Relaxed structures from a DFT study of a Ga vacancy near the interface of SiO2 on the polar faces of GaN

They can include metastable forms and reference structures, such as a clean host or a free molecule. Learned potentials proposed many of the starting structures, and made any amorphous part.

A periodic cell (Ga78H6N75O73Si33, charge -2, net moment 1 μB), relaxed in r2SCAN:
265
Lattice="11.4786 0 0 -0.4415 11.4701 0 0.483 -0.349 25.1699" pbc="T T T"
N 2.275 8.866 0.394
N 8.464 7.222 0.49
N 4.6 11.155 0.559
N 9.381 4.203 0.693
N 6.251 4.91 0.727
N 3.221 5.763 0.696
N 0.114 6.504 0.716
N 5.407 8.052 0.655
N 1.894 0.478 0.846
N 10.699 9.588 0.832
N 7.712 10.398 0.802
N 10.314 1.207 0.914
N 7.195 1.954 0.896
N 1.015 3.49 0.858
N 4.111 2.746 0.972
Ga 4.057 9.387 1.226
Ga 8.015 5.465 1.269
Ga 5.006 6.269 1.345
Ga 1.881 7.09 1.265
Ga 10.24 7.759 1.278
Ga 1.027 10.102 1.343
Ga 6.752 0.133 1.388
Ga 3.729 0.895 1.375
Ga 8.975 2.452 1.446
Ga 2.772 4.03 1.447
Ga 11.123 4.761 1.369
Ga 7.187 8.581 1.373
Ga 0.567 1.719 1.513
Ga 5.881 3.222 1.533
Ga 9.43 10.901 1.514
N 3.927 9.461 3.094
N 4.945 6.063 3.236
N 1.895 7.059 3.244
N 7.334 8.569 3.216
N 6.745 0.133 3.338
N 3.679 0.935 3.344
N 11.15 4.732 3.325
N 8.075 5.501 3.253
N 10.279 7.768 3.256
N 0.974 10.088 3.292
N 0.585 1.695 3.429
N 8.952 2.452 3.396
N 5.879 3.209 3.446
N 2.763 4.004 3.378
N 9.402 10.877 3.429
Ga 0.13 6.537 3.907
Ga 8.479 7.296 3.923
Ga 2.375 8.84 3.904
Ga 10.71 9.55 3.941
Ga 4.538 11.027 3.927
Ga 1.919 0.379 3.955
Ga 10.286 1.177 4.025
Ga 7.188 1.893 4.008
Ga 4.088 2.705 4.003
Ga 1.003 3.487 3.999
Ga 9.378 4.255 3.966
Ga 6.351 5.023 4.003
Ga 3.205 5.815 3.967
Ga 7.594 10.265 3.955
N 1.895 0.384 5.92
N 0.999 3.463 5.936
N 9.374 4.245 5.923
N 6.313 4.994 5.943
N 3.226 5.761 5.907
N 0.135 6.521 5.889
N 8.516 7.271 5.905
N 2.344 8.831 5.886
N 10.739 9.558 5.907
N 7.633 10.32 5.928
N 4.542 11.086 5.915
N 10.287 1.166 5.979
N 7.175 1.909 5.951
N 4.08 2.699 5.961
N 5.426 8.027 6.101
Ga 6.75 0.109 6.549
Ga 3.661 0.884 6.534
Ga 8.937 2.451 6.533
Ga 11.15 4.736 6.528
Ga 1.917 7.048 6.501
Ga 10.266 7.789 6.527
Ga 7.157 8.529 6.536
Ga 4.136 9.28 6.53
Ga 1.017 10.075 6.55
Ga 9.399 10.814 6.532
Ga 0.596 1.67 6.556
Ga 5.863 3.215 6.553
Ga 2.755 4 6.553
Ga 8.055 5.521 6.591
Ga 4.993 6.292 6.569
N 1.934 7.037 8.44
N 6.767 0.129 8.526
N 3.645 0.901 8.504
N 0.606 1.663 8.525
N 8.924 2.447 8.471
N 5.85 3.215 8.512
N 2.719 4.003 8.504
N 11.143 4.71 8.482
N 10.27 7.789 8.498
N 1.013 10.086 8.546
N 9.434 10.81 8.498
N 8.037 5.501 8.57
N 4.985 6.23 8.575
N 7.227 8.554 8.563
N 4.111 9.324 8.584
Ga 10.269 1.165 9.008
Ga 0.166 6.517 8.995
Ga 7.167 1.933 9.124
Ga 4.053 2.723 9.055
Ga 9.373 4.214 9.127
Ga 5.465 8.016 9.132
Ga 2.332 8.792 9.132
Ga 4.547 11.126 9.111
Ga 1.911 0.386 9.2
Ga 0.98 3.454 9.171
Ga 6.268 4.972 9.244
Ga 3.218 5.764 9.185
Ga 8.515 7.28 9.199
Ga 10.746 9.54 9.185
Ga 7.675 10.328 9.163
N 10.237 1.176 10.897
N 3.99 2.752 10.949
N 0.226 6.512 10.87
N 7.131 1.945 11.084
N 9.36 4.194 11.075
N 3.221 5.754 11.12
N 2.365 8.787 11.094
N 7.743 10.363 11.127
N 4.539 11.147 11.112
N 0.907 3.424 11.205
N 8.517 7.257 11.199
N 5.492 8.035 11.22
N 10.794 9.483 11.244
N 1.93 0.396 11.282
N 6.223 4.942 11.274
Ga 4.135 9.322 11.421
Ga 11.11 4.831 11.597
Ga 10.354 7.598 11.647
Ga 6.798 0.149 11.698
Ga 3.746 1.033 11.714
Ga 0.445 1.573 11.674
Ga 8.924 2.405 11.666
Ga 5.726 3.11 11.719
Ga 9.539 10.897 11.674
Ga 2.721 3.989 11.794
Ga 8.023 5.437 11.775
Ga 1.893 6.994 11.79
Ga 4.919 6.267 11.946
Ga 7.265 8.61 11.876
Ga 1.099 10.024 11.907
O 10.662 5.998 13.073
O 10.947 0.294 13.198
O 4.89 2.045 13.213
H 2.712 3.907 13.321
H 1.678 6.94 13.301
O 8.952 1.994 13.441
O 6.658 -0.138 13.453
O 8.197 5.281 13.572
O 7.397 8.942 13.682
O 1.462 9.767 13.665
O 4.797 6.364 13.789
Si 9.621 5.56 14.244
Si 9.824 0.914 14.255
Si 7.071 10.36 14.4
Si 4.97 2.421 14.806
O 8.489 11.122 14.778
O 6.071 3.633 14.88
O 3.171 8.083 14.926
Si 2.385 9.497 14.937
O 10.135 4.246 15.012
O 3.539 10.652 14.963
Si 3.933 6.668 15.114
O 3.524 2.912 15.341
O 2.811 5.487 15.327
O 9.629 6.826 15.264
O 10.588 1.664 15.476
O 0.987 3.485 15.695
O 6.095 10.232 15.71
O 5.437 1.2 15.752
Si 10.898 3.185 15.949
Si 2.499 4.018 15.927
O 7.372 5.843 16.032
Si 4.736 11.079 15.975
Si 6.789 4.312 16.163
O 1.53 9.567 16.299
Si 8.526 6.946 16.424
O 4.788 6.773 16.535
O 8.187 8.523 16.644
O 7.918 3.296 16.709
O 10.492 9.889 16.849
O 5.638 4.434 17.306
O 10.364 3.321 17.494
O 2.639 4.103 17.513
Si 0.487 9.604 17.501
Si 9.01 9.66 17.475
O 4.229 10.799 17.487
O 8.091 10.98 17.674
Si 5.278 5.927 17.852
O 9.124 6.471 17.852
Si 8.827 3.199 18.056
O 0.508 8.182 18.299
O 0.909 10.814 18.512
O 6.609 6.43 18.68
O 8.56 1.819 18.837
Si 2.748 4.867 18.913
O 4.072 5.811 18.917
Si 4.859 -0.173 19.018
Si 7.993 0.315 18.994
O 9.358 9.199 18.995
O 6.403 0.282 19.142
O 8.37 4.369 19.091
Si 8.147 5.98 19.055
O 1.459 5.811 19.165
O 3.972 1.168 19.25
Si 0.99 7.305 19.582
Si 1.184 -0.133 20.048
O 2.884 3.662 19.959
O 4.003 10.06 20.002
O 2.276 8.044 20.214
O 1.644 1.401 20.283
Si 3.124 2.103 20.286
Si 9.425 10.107 20.347
O 8.128 11.066 20.332
O 8.608 6.641 20.441
O 10.672 11.128 20.435
O 11.235 7.122 20.632
Si 2.856 9.373 20.945
O 1.645 10.443 21.033
Si 9.781 7.365 21.302
O 9.515 8.957 21.457
O 3.981 2.196 21.641
O 5.332 0.038 22.326
O 3.224 8.925 22.458
Si 4.837 1.482 22.803
O 9.66 6.756 22.81
O 5.741 8.974 23.357
O 6.061 2.245 23.544
O 4.911 4.463 23.495
O 11.06 4.611 23.527
O 2.327 5.081 23.531
O 1.089 7.671 23.471
O 9.805 2.242 23.599
O 8.363 4.398 23.6
O 6.989 6.585 23.632
O 7.804 -0.235 23.725
O 1.125 1.212 23.732
O 4.299 6.914 23.762
Si 2.261 8.717 23.783
O 8.348 8.662 23.788
O 1.645 10.233 23.838
Ga 5.615 10.711 23.777
O 9.923 10.676 23.792
O 3.688 1.076 23.933
Ga 0.758 5.921 23.938
Si 8.537 7.08 23.945
Si 9.795 3.779 24.042
Ga 6.603 4.016 23.969
Ga 10.863 0.906 24.124
Si 3.78 5.4 24.078
Si 5.746 7.584 24.068
Si 8.454 10.196 24.22
Si 2.315 0.3 24.264
H 7.65 1.574 25.04
H 1.508 3.082 25.005
H 11.122 9.356 24.986
H 4.665 2.416 25.127

A periodic cell (Ga78H6N75O73Si33, charge -2, net moment 1 μB), relaxed in r2SCAN:
265
Lattice="11.4786 0 0 -0.4415 11.4701 0 0.483 -0.349 25.1699" pbc="T T T"
N 2.278 8.863 0.406
N 8.458 7.221 0.497
N 4.597 11.151 0.568
N 9.374 4.2 0.694
N 6.248 4.904 0.722
N 3.209 5.754 0.694
N 0.108 6.498 0.72
N 5.402 8.041 0.668
N 10.697 9.581 0.838
N 7.711 10.397 0.806
N 1.889 0.473 0.852
N 10.311 1.204 0.917
N 7.19 1.951 0.903
N 1.01 3.485 0.861
N 4.11 2.747 0.977
Ga 4.065 9.372 1.16
Ga 8.003 5.46 1.276
Ga 1.879 7.071 1.272
Ga 10.234 7.75 1.285
Ga 1.02 10.098 1.337
Ga 6.756 0.134 1.393
Ga 3.725 0.903 1.363
Ga 8.971 2.452 1.45
Ga 11.115 4.754 1.374
Ga 4.992 6.238 1.416
Ga 7.181 8.577 1.379
Ga 0.563 1.719 1.518
Ga 5.88 3.229 1.55
Ga 2.767 4.029 1.462
Ga 9.429 10.9 1.517
N 3.893 9.508 3.089
N 7.334 8.595 3.222
N 6.759 0.13 3.347
N 3.682 0.905 3.341
N 11.139 4.724 3.33
N 8.059 5.5 3.256
N 4.941 6.133 3.262
N 1.893 7.041 3.25
N 10.272 7.764 3.263
N 1.007 10.075 3.293
N 0.584 1.681 3.434
N 8.955 2.449 3.4
N 2.74 3.972 3.387
N 9.424 10.876 3.433
N 5.882 3.189 3.457
Ga 3.258 5.794 3.949
Ga 0.123 6.523 3.913
Ga 8.454 7.292 3.926
Ga 2.34 8.791 3.942
Ga 10.717 9.538 3.946
Ga 1.916 0.378 3.967
Ga 10.288 1.178 4.034
Ga 7.192 1.904 4.016
Ga 4.089 2.707 4.002
Ga 0.994 3.479 4.007
Ga 9.359 4.259 3.969
Ga 6.284 5.061 3.977
Ga 7.618 10.274 3.968
Ga 4.571 11.083 3.972
N 1.895 0.381 5.928
N 0.992 3.46 5.945
N 9.368 4.246 5.928
N 6.305 4.997 5.94
N 3.222 5.756 5.907
N 0.131 6.52 5.894
N 8.51 7.275 5.909
N 2.346 8.828 5.9
N 10.743 9.557 5.911
N 7.639 10.326 5.938
N 4.544 11.092 5.933
N 10.287 1.167 5.987
N 7.175 1.91 5.961
N 4.077 2.695 5.963
N 5.423 8.049 6.12
Ga 3.657 0.892 6.55
Ga 8.937 2.454 6.541
Ga 5.862 3.224 6.55
Ga 11.144 4.734 6.533
Ga 1.918 7.033 6.507
Ga 10.261 7.786 6.531
Ga 7.156 8.536 6.546
Ga 9.404 10.816 6.543
Ga 6.759 0.115 6.567
Ga 0.594 1.671 6.566
Ga 2.753 4.002 6.553
Ga 8.043 5.521 6.587
Ga 4.99 6.301 6.55
Ga 4.136 9.285 6.562
Ga 1.015 10.074 6.564
N 1.931 7.039 8.446
N 6.767 0.132 8.539
N 3.643 0.903 8.514
N 0.606 1.663 8.535
N 8.923 2.449 8.479
N 5.848 3.217 8.514
N 2.717 4.004 8.507
N 11.14 4.711 8.488
N 10.268 7.791 8.503
N 9.435 10.812 8.508
N 8.035 5.504 8.572
N 4.983 6.236 8.573
N 7.228 8.559 8.573
N 4.105 9.331 8.601
N 1.012 10.088 8.555
Ga 10.268 1.168 9.018
Ga 0.164 6.518 9.001
Ga 7.165 1.939 9.131
Ga 4.052 2.728 9.06
Ga 9.37 4.217 9.131
Ga 5.464 8.018 9.133
Ga 2.328 8.791 9.145
Ga 4.546 11.132 9.127
Ga 1.91 0.388 9.213
Ga 0.98 3.458 9.176
Ga 6.264 4.977 9.242
Ga 3.219 5.766 9.186
Ga 8.513 7.281 9.204
Ga 10.744 9.54 9.195
Ga 7.675 10.331 9.175
N 10.236 1.179 10.906
N 0.224 6.515 10.876
N 3.989 2.754 10.955
N 7.129 1.949 11.092
N 9.358 4.197 11.08
N 3.22 5.757 11.123
N 2.363 8.789 11.105
N 7.742 10.367 11.138
N 4.538 11.15 11.125
N 0.906 3.427 11.211
N 8.515 7.26 11.204
N 5.491 8.038 11.226
N 1.929 0.398 11.292
N 6.221 4.946 11.275
N 10.793 9.485 11.252
Ga 4.133 9.324 11.428
Ga 11.107 4.833 11.601
Ga 6.797 0.154 11.708
Ga 3.746 1.038 11.728
Ga 0.444 1.577 11.679
Ga 8.923 2.408 11.674
Ga 5.724 3.115 11.723
Ga 10.352 7.6 11.654
Ga 9.538 10.899 11.684
Ga 2.72 3.993 11.799
Ga 8.02 5.44 11.778
Ga 1.892 6.994 11.797
Ga 4.918 6.27 11.948
Ga 7.263 8.612 11.883
Ga 1.096 10.026 11.917
O 10.659 6 13.079
O 10.945 0.293 13.207
O 4.885 2.045 13.219
H 2.712 3.913 13.326
H 1.676 6.935 13.307
O 8.951 1.994 13.448
O 6.657 -0.131 13.464
O 8.192 5.286 13.575
O 7.392 8.946 13.689
O 1.455 9.768 13.676
O 4.799 6.361 13.792
Si 9.616 5.562 14.248
Si 9.823 0.915 14.263
Si 7.068 10.364 14.409
Si 4.964 2.423 14.812
O 8.488 11.124 14.788
O 6.066 3.635 14.884
O 3.178 8.086 14.922
Si 2.385 9.497 14.942
O 10.126 4.246 15.016
O 3.535 10.656 14.969
Si 3.935 6.67 15.115
O 3.517 2.916 15.345
O 2.81 5.493 15.332
O 9.627 6.827 15.269
O 10.589 1.666 15.481
O 0.982 3.496 15.697
O 6.091 10.237 15.718
O 5.431 1.204 15.76
Si 2.494 4.024 15.931
Si 10.894 3.189 15.953
O 7.371 5.842 16.038
Si 4.732 11.083 15.982
Si 6.785 4.312 16.167
O 1.535 9.557 16.308
Si 8.525 6.945 16.43
O 4.788 6.777 16.538
O 8.186 8.523 16.65
O 7.912 3.295 16.713
O 10.495 9.881 16.851
O 5.634 4.437 17.311
O 10.36 3.325 17.498
O 2.635 4.108 17.518
Si 0.489 9.597 17.506
Si 9.013 9.658 17.479
O 4.223 10.802 17.492
O 8.099 10.981 17.677
Si 5.275 5.931 17.855
O 9.122 6.471 17.859
Si 8.823 3.2 18.06
O 0.508 8.175 18.305
O 0.909 10.808 18.517
O 6.607 6.433 18.683
O 8.56 1.819 18.841
Si 2.749 4.867 18.919
O 4.069 5.816 18.919
Si 4.862 -0.177 19.024
Si 7.998 0.314 18.996
O 9.361 9.198 18.999
O 6.407 0.275 19.141
O 8.364 4.369 19.094
Si 8.144 5.98 19.06
O 1.458 5.807 19.18
O 3.979 1.164 19.27
Si 0.987 7.302 19.591
O 2.893 3.66 19.961
O 4.011 10.051 20.005
Si 1.186 -0.133 20.051
O 2.27 8.046 20.224
O 1.639 1.404 20.276
Si 3.121 2.101 20.294
O 8.133 11.067 20.335
O 8.604 6.639 20.447
Si 9.427 10.104 20.352
O 10.678 11.121 20.445
O 11.232 7.121 20.641
Si 2.859 9.374 20.948
O 1.657 10.455 21.038
Si 9.777 7.363 21.309
O 9.509 8.955 21.462
O 3.958 2.191 21.661
O 5.332 0.039 22.324
O 3.226 8.928 22.462
Si 4.831 1.479 22.811
O 9.657 6.756 22.818
O 5.728 8.967 23.38
O 4.911 4.465 23.49
O 11.057 4.606 23.529
O 2.327 5.074 23.522
O 1.095 7.662 23.483
O 6.052 2.242 23.553
O 9.803 2.238 23.601
O 8.36 4.393 23.591
O 6.986 6.581 23.64
O 7.804 -0.237 23.727
O 1.124 1.203 23.731
O 4.29 6.911 23.77
Si 2.264 8.71 23.784
O 8.341 8.66 23.792
O 1.639 10.221 23.849
Ga 5.619 10.71 23.77
O 9.923 10.672 23.798
O 3.692 1.054 23.947
Ga 0.76 5.908 23.943
Si 9.789 3.776 24.042
Ga 6.601 4.017 23.98
Si 8.534 7.078 23.952
Ga 10.861 0.905 24.128
Si 3.776 5.392 24.083
Si 5.741 7.57 24.081
Si 8.453 10.193 24.225
Si 2.311 0.291 24.269
H 7.644 1.576 25.047
H 1.503 3.079 25.008
H 11.119 9.348 24.992
H 4.671 2.427 25.133

A periodic cell (Ga78H6N75O73Si33, charge -1), relaxed in r2SCAN:
265
Lattice="11.4786 0 0 -0.4415 11.4701 0 0.483 -0.349 25.1699" pbc="T T T"
N 2.284 8.846 0.316
N 8.472 7.241 0.501
N 4.598 11.183 0.55
N 9.378 4.205 0.692
N 6.256 4.931 0.716
N 3.216 5.771 0.691
N 0.11 6.507 0.71
N 5.377 8.078 0.705
N 1.917 0.518 0.799
N 1.018 3.498 0.85
N 7.727 10.4 0.814
N 10.324 1.213 0.91
N 7.195 1.959 0.901
N 4.128 2.795 0.939
N 10.758 9.602 0.897
Ga 4.004 9.419 1.098
Ga 1.881 7.074 1.241
Ga 1.119 10.128 1.226
Ga 3.745 0.966 1.331
Ga 8.011 5.469 1.264
Ga 10.249 7.758 1.269
Ga 6.757 0.139 1.37
Ga 8.978 2.454 1.44
Ga 2.774 4.047 1.449
Ga 11.119 4.757 1.359
Ga 4.991 6.25 1.432
Ga 7.184 8.585 1.377
Ga 0.579 1.726 1.489
Ga 5.893 3.253 1.539
Ga 9.448 10.914 1.501
N 3.4 9.765 2.992
N 1.777 10.15 3.074
N 1.883 6.977 3.236
N 7.36 8.588 3.222
N 6.71 0.099 3.332
N 3.734 1.061 3.313
N 11.136 4.692 3.321
N 8.07 5.486 3.25
N 4.948 6.152 3.28
N 10.289 7.728 3.26
N 0.607 1.64 3.412
N 8.959 2.416 3.396
N 5.917 3.212 3.447
N 2.735 3.98 3.376
N 9.434 10.874 3.426
Ga 2.032 0.454 3.945
Ga 0.126 6.47 3.929
Ga 8.412 7.249 3.939
Ga 4.479 11.157 3.946
Ga 10.31 1.175 4.04
Ga 7.183 1.892 4.009
Ga 4.124 2.784 4.01
Ga 1.005 3.458 3.999
Ga 9.356 4.232 3.967
Ga 6.288 5.069 3.978
Ga 3.277 5.755 3.954
Ga 7.551 10.265 3.976
Ga 2.389 8.578 4.071
Ga 10.412 9.418 4.055
N 1.904 0.364 5.898
N 0.996 3.44 5.936
N 9.366 4.229 5.924
N 6.307 4.994 5.942
N 3.222 5.742 5.914
N 0.131 6.495 5.902
N 8.511 7.264 5.913
N 10.735 9.536 5.919
N 7.634 10.317 5.934
N 4.523 11.08 5.907
N 10.291 1.153 5.985
N 7.17 1.896 5.951
N 4.082 2.698 5.968
N 2.343 8.784 5.953
N 5.418 8.042 6.091
Ga 8.931 2.439 6.542
Ga 11.141 4.701 6.543
Ga 6.742 0.107 6.563
Ga 3.66 0.895 6.558
Ga 0.6 1.654 6.568
Ga 5.866 3.221 6.56
Ga 2.752 3.988 6.568
Ga 8.041 5.502 6.599
Ga 4.991 6.295 6.56
Ga 1.911 6.983 6.558
Ga 10.26 7.741 6.567
Ga 7.147 8.521 6.558
Ga 4.149 9.28 6.587
Ga 1.023 10.071 6.564
Ga 9.387 10.823 6.568
N 6.758 0.118 8.53
N 3.639 0.891 8.512
N 0.607 1.646 8.529
N 8.92 2.433 8.475
N 5.848 3.207 8.517
N 2.711 3.991 8.516
N 11.138 4.691 8.491
N 1.927 7.018 8.475
N 10.268 7.774 8.514
N 1.007 10.075 8.545
N 9.432 10.796 8.511
N 8.035 5.491 8.575
N 4.98 6.229 8.576
N 7.222 8.545 8.572
N 4.104 9.32 8.6
Ga 10.268 1.158 9.024
Ga 0.159 6.493 9.024
Ga 7.161 1.925 9.135
Ga 4.051 2.716 9.069
Ga 9.366 4.201 9.141
Ga 4.541 11.121 9.139
Ga 1.908 0.376 9.227
Ga 0.976 3.438 9.194
Ga 3.222 5.747 9.208
Ga 8.506 7.266 9.218
Ga 5.46 8.005 9.161
Ga 2.327 8.779 9.155
Ga 10.743 9.525 9.211
Ga 7.667 10.318 9.18
Ga 6.261 4.966 9.252
N 10.232 1.166 10.905
N 0.22 6.499 10.89
N 3.985 2.742 10.958
N 7.125 1.937 11.09
N 9.354 4.185 11.085
N 3.218 5.743 11.137
N 2.361 8.778 11.108
N 7.738 10.354 11.135
N 4.534 11.139 11.128
N 0.898 3.409 11.222
N 8.511 7.247 11.206
N 5.485 8.029 11.231
N 1.926 0.386 11.29
N 6.216 4.935 11.278
N 10.788 9.471 11.256
Ga 4.129 9.316 11.453
Ga 11.102 4.819 11.618
Ga 6.796 0.143 11.712
Ga 3.745 1.029 11.742
Ga 0.434 1.555 11.708
Ga 8.918 2.396 11.676
Ga 5.72 3.103 11.73
Ga 10.347 7.579 11.679
Ga 9.534 10.889 11.688
Ga 2.715 3.976 11.81
Ga 8.015 5.428 11.787
Ga 1.889 6.982 11.809
Ga 7.261 8.599 11.89
Ga 1.093 10.016 11.922
Ga 4.915 6.257 11.964
O 10.64 6.007 13.08
O 10.96 0.307 13.201
O 4.887 2.036 13.216
H 2.708 3.888 13.334
H 1.665 6.931 13.317
O 8.947 1.982 13.447
O 6.659 -0.151 13.462
O 8.183 5.277 13.581
O 7.402 8.93 13.689
O 1.45 9.761 13.675
O 4.8 6.369 13.798
Si 9.827 0.913 14.265
Si 9.605 5.559 14.258
Si 7.076 10.349 14.409
Si 4.965 2.418 14.814
O 8.502 11.108 14.77
O 6.058 3.635 14.883
O 3.158 8.075 14.926
Si 2.383 9.495 14.943
O 3.547 10.642 14.943
O 10.132 4.239 15.002
Si 3.927 6.665 15.122
O 3.513 2.9 15.339
O 2.811 5.478 15.318
O 9.62 6.822 15.277
O 10.583 1.663 15.485
O 5.439 1.194 15.748
O 0.981 3.486 15.695
O 6.098 10.226 15.714
Si 2.494 4.012 15.926
Si 10.893 3.188 15.954
O 7.359 5.848 16.037
Si 4.737 11.073 15.965
Si 6.777 4.316 16.169
O 1.536 9.583 16.305
Si 8.513 6.949 16.435
O 4.775 6.774 16.544
O 8.18 8.528 16.646
O 7.909 3.303 16.71
O 10.486 9.892 16.832
O 5.625 4.436 17.311
O 10.355 3.332 17.495
O 2.642 4.102 17.51
Si 0.476 9.609 17.494
Si 9.009 9.666 17.47
O 4.216 10.796 17.47
O 8.093 10.987 17.667
Si 5.263 5.928 17.862
O 9.109 6.478 17.864
Si 8.818 3.205 18.059
O 0.491 8.18 18.28
O 0.887 10.815 18.515
O 6.594 6.431 18.69
O 8.554 1.823 18.836
Si 2.732 4.867 18.91
O 4.056 5.812 18.924
Si 4.852 -0.166 18.995
Si 7.987 0.319 18.984
O 9.367 9.211 18.99
O 6.396 0.285 19.123
O 8.359 4.372 19.097
O 1.436 5.805 19.149
Si 8.132 5.981 19.064
O 3.964 1.174 19.229
Si 0.972 7.301 19.559
O 2.857 3.663 19.956
O 3.997 10.066 19.982
Si 1.173 -0.133 20.051
O 2.267 8.038 20.18
O 1.649 1.393 20.297
Si 3.123 2.106 20.27
Si 9.418 10.115 20.344
O 8.117 11.069 20.325
O 8.594 6.643 20.452
O 10.664 11.138 20.455
O 11.225 7.132 20.625
Si 2.848 9.366 20.902
O 1.635 10.429 21.026
Si 9.773 7.373 21.296
O 9.499 8.965 21.457
O 4.008 2.213 21.61
O 5.36 0.057 22.301
O 3.226 8.91 22.415
Si 4.864 1.506 22.771
O 9.662 6.767 22.814
O 5.719 8.988 23.41
O 6.089 2.255 23.526
O 4.903 4.448 23.501
O 11.067 4.603 23.531
O 2.328 5.101 23.524
O 1.061 7.683 23.452
O 9.792 2.24 23.61
O 8.371 4.419 23.595
O 7.832 -0.224 23.735
O 1.124 1.221 23.694
O 6.987 6.595 23.679
Si 2.255 8.713 23.719
Ga 5.641 10.741 23.747
O 4.313 6.909 23.76
O 8.337 8.667 23.794
O 1.663 10.241 23.827
O 9.954 10.658 23.834
O 3.706 1.094 23.896
Ga 0.753 5.927 23.915
Si 8.542 7.086 23.948
Si 9.792 3.782 24.037
Ga 6.608 4.034 23.966
Ga 10.869 0.91 24.107
Si 3.783 5.401 24.077
Si 5.741 7.588 24.102
Si 2.331 0.326 24.214
Si 8.47 10.194 24.228
H 7.651 1.588 25.044
H 1.513 3.097 24.996
H 11.184 9.372 25.047
H 4.69 2.496 25.095
